Crystal; Symmetry; Case; Theory; Remark; Result; observed
orthorhombic Cd1 Cu2 Se2 Si1 Te2; Fmm2; -; r2SCAN+rVV10; -; r2SCAN-BTE phonon thermal conductivity at room temperature, maximised over all directions 3.44 W m⁻¹ K⁻¹; -
cubic ordered In0.875Ga0.125P; F-43m; -; r2SCAN+rVV10; -; r2SCAN-BTE phonon thermal conductivity at room temperature, maximised over all directions 42.55 W m⁻¹ K⁻¹; -
4H-AlN; -; temperature: 300, grain: 20; r2SCAN; -; "r2SCAN-BTE phonon thermal conductivity at room temperature, maximised over all directions 256.88 W m⁻¹ K⁻¹; isotopically pure average lattice thermal conductivity at room temperature (r2SCAN, BTE) 240.72 W m⁻¹ K⁻¹; four-phonon contribution to the total scattering rate of heat-carrying phonons at room temperature (BTE, r2SCAN) 1.8 %; phonon mean free path at 50% cumulative lattice thermal conductivity at room temperature (BTE, r2SCAN) 183.0 nm; BTE-calculated LTC along the a axis at room temperature using r2SCAN 256.88 W m⁻¹ K⁻¹; lattice contribution to the thermal conductivity along b at room temperature (Boltzmann transport, r2SCAN meta-GGA) 256.88 W m⁻¹ K⁻¹"; AlN (wurtzite, P63mc): thermal conductivity = 2.85 W/(cm K) (300 K, highest measured value)
hexagonal B1 C1 Li1; P63/mmc; temperature: 300; r2SCAN+rVV10; -; "r2SCAN-BTE phonon thermal conductivity at room temperature, maximised over all directions 132.57 W m⁻¹ K⁻¹; isotopically pure average lattice thermal conductivity at room temperature (r2SCAN, BTE) 111.06 W m⁻¹ K⁻¹; four-phonon contribution to the total scattering rate of heat-carrying phonons at room temperature (BTE, r2SCAN) 10.7 %; phonon mean free path at 50% cumulative lattice thermal conductivity at room temperature (BTE, r2SCAN) 43.5 nm; BTE-calculated LTC along the a axis at room temperature using r2SCAN 132.57 W m⁻¹ K⁻¹; lattice contribution to the thermal conductivity along b at room temperature (Boltzmann transport, r2SCAN meta-GGA) 132.57 W m⁻¹ K⁻¹"; -
PdVB5P6O26; P2; temperature: 300; r2SCAN; -; "r2SCAN-BTE phonon thermal conductivity at room temperature, maximised over all directions 16.12 W m⁻¹ K⁻¹; isotopically pure average lattice thermal conductivity at room temperature (r2SCAN, BTE) 11.63 W m⁻¹ K⁻¹; four-phonon contribution to the total scattering rate of heat-carrying phonons at room temperature (BTE, r2SCAN) 15.0 %; phonon mean free path at 50% cumulative lattice thermal conductivity at room temperature (BTE, r2SCAN) 24.2 nm; BTE-calculated LTC along the a axis at room temperature using r2SCAN 16.01 W m⁻¹ K⁻¹; lattice contribution to the thermal conductivity along b at room temperature (Boltzmann transport, r2SCAN meta-GGA) 4.01 W m⁻¹ K⁻¹"; -
orthorhombic Ge1 O4 Ru1; Cmmm; temperature: 300; r2SCAN; without scattering by spins; "r2SCAN-BTE phonon thermal conductivity at room temperature, maximised over all directions 63.68 W m⁻¹ K⁻¹; isotopically pure average lattice thermal conductivity at room temperature (r2SCAN, BTE) 49.75 W m⁻¹ K⁻¹; BTE-calculated LTC along the a axis at room temperature using r2SCAN 38.07 W m⁻¹ K⁻¹; lattice contribution to the thermal conductivity along b at room temperature (Boltzmann transport, r2SCAN meta-GGA) 39.37 W m⁻¹ K⁻¹; κph ∥ c (300 K, BTE, r2SCAN) 63.68 W m⁻¹ K⁻¹"; -
kesterite-type Ag2ZnGeSe4; -; temperature: 300; r2SCAN; -; "r2SCAN-BTE phonon thermal conductivity at room temperature, maximised over all directions 0.59 W m⁻¹ K⁻¹; isotopically pure average lattice thermal conductivity at room temperature (r2SCAN, BTE) 0.56 W m⁻¹ K⁻¹; four-phonon contribution to the total scattering rate of heat-carrying phonons at room temperature (BTE, r2SCAN) 33.3 %; phonon mean free path at 50% cumulative lattice thermal conductivity at room temperature (BTE, r2SCAN) 4.3 nm; BTE-calculated LTC along the a axis at room temperature using r2SCAN 0.59 W m⁻¹ K⁻¹; lattice contribution to the thermal conductivity along b at room temperature (Boltzmann transport, r2SCAN meta-GGA) 0.59 W m⁻¹ K⁻¹"; -
orthorhombic As1 Ba2 Cd1 P1; Cmc21; -; r2SCAN+rVV10; -; r2SCAN-BTE phonon thermal conductivity at room temperature, maximised over all directions 2.42 W m⁻¹ K⁻¹; -